First-principles data

Within r2SCAN meta-GGA, BaZn₂O₃ (barium zinc oxide) [Immm] is found to have a calculated density of 6.59 g/cc and a cohesive energy of 4.28 eV/atom.

intermetallic CoPd₂ [Immm] was studied in r2SCAN meta-GGA, where its calculated density equals 10.85 g/cc, its decomposition energy ΔE_d (compound minus competing phases) equals 32 meV/atom, its cohesive energy equals 4.30 eV/atom and its DOS at E_F equals 0.61 per eV per atom.